First-principles data

formula	space group	theory	remark	result
orthorhombic K2SeOF4	#63	PBEsol	doubtful	hole mass (harmonic mean over directions) 6.112 m_e
SnSiGe2	P3m1	GFN1-xTB (tight binding)	-	volume 25.6 Å³/atom